DFT results

Formula	Space group	Case	observed	Functional	Work function [eV]
(001) TiNiSi-type YPdAl surface	-	terminated by Y over Pd	-	DFT (r2SCAN)	3.24
(100) L10 MnPd surface	-	terminated by Pd over Mn	-	DFT (r2SCAN)	4.31
(100) La3Te4 surface	I-43d, #220	terminated by half a plane of La over 2 Te	-	r2SCAN+rVV10	2.89
(001) SmPdAl surface	Pnma, #62	terminated by Sm over Pd	-	DFT (r2SCAN)	3.13
(10-11) Sr3Au2 surface	R-3, #148	terminated by Au over Sr	-	DFT (r2SCAN)	2.71
(0001) Fe5Si surface	P-3m1, #164	terminated by half a plane of Fe over Si	-	DFT (r2SCAN)	4.12
(101) Co4Si surface	I4/m, #87	terminated by half a plane of Si over Co	-	DFT (r2SCAN)	4.72
(100) CaY4Ag5 surface	P4/mmm, #123	terminated by 2 Ag (out of 5 Ag) over CaY4	-	DFT (r2SCAN)	3.69
(100) MgSi23 surface	Pm-3n, #223	terminated by 6 Si (out of MgSi6) over 2 Si	-	DFT (r2SCAN)	4.89
(001) Zr4BN2 surface	Cmcm, #63	terminated by Zr over N	-	DFT (r2SCAN)	3.36
(100) TbCo4B4 surface	P42/nmc, #137	terminated by B over half a plane of Co and TbCo2B2	-	DFT (r2SCAN)	4.44
(101) SrMnRhGe2 surface	I-4m2, #119	terminated by Sr over Rh and Ge	-	DFT (r2SCAN)	2.17
(103) tetragonal Ruddlesden–Popper La4310 surface	-	terminated by O over NiO	-	DFT (r2SCAN)	4.72
(010) TaWB surface	Cmcm, #63	terminated by B over Ta	-	DFT (r2SCAN)	5.08
CaPd2Ge2	I4/mmm	(101) surface, ending in half a plane of Ca over Pd	-	DFT (r2SCAN)	3.36
(0001) ZnFeIrO6 surface	P-31c, #163	terminated by 3 O over FeIr	-	DFT (r2SCAN)	7.91
(10-12) MgGa2 surface	P63/mmc, #194	terminated by half a plane of Mg over Ga	-	DFT (r2SCAN)	3.82
(10-11) Chevrel-phase BaMo6S8 surface	-	terminated by Ba over S	-	DFT (r2SCAN)	2.16
(001) Y4Ni6Al23 surface	C2/m, #12	terminated by Al over Al and Al	-	DFT (r2SCAN)	4.31
(20-1) Nd2AuP2O surface	C2/m, #12	terminated by O over Nd	-	DFT (r2SCAN)	2.88
(111) L21 Au2ZrIn surface	-	terminated by half a plane of In over Au	-	DFT (r2SCAN)	4.65
(10-11) MoRu3 surface	P63/mmc, #194	terminated by MoRu over 2 Ru	-	DFT (r2SCAN)	4.45
(10-11) hexagonal tungsten disilicide surface	-	terminated by 2 Si over Si	WSi2 (I4/mmm): work function 4.7 eV (approximate mid-value of reported values)	DFT (r2SCAN)	4.91
(10-10) ErRhSn surface	P-62m, #189	terminated by Er over Rh	-	DFT (r2SCAN)	3.69
(100) La2Au4GeSi3 surface	P-4m2, #115	terminated by LaAu2GeSi over LaAu2Si2	-	DFT (r2SCAN)	4.04
YbRh2Si2	I4/mmm	(001) surface, ending in half a plane of Yb over Si	-	DFT (r2SCAN)	2.27
(0001) copper gallium telluride surface	R3m, #160	terminated by Te over Ga	-	r2SCAN+rVV10	4.28
(103) Cu2BeSnSe4 surface	I-4, #82	terminated by half a plane of Sn over Se	-	DFT (r2SCAN)	5.17
(011) Y3Mg2Ir2PdZn surface	Amm2, #38	terminated by half a plane of Mg over Ir	-	DFT (r2SCAN)	3.63
(001) SrZn2AlGe surface	Imm2, #44	terminated by Sr over Ge	-	DFT (r2SCAN)	2.25
(001) CoNiAl2 surface	P4/mmm, #123	terminated by half a plane of Ni over Al	-	DFT (r2SCAN)	4.25
TiW	P21/m	(011) surface, ending in Ti over W	-	DFT (r2SCAN)	4.00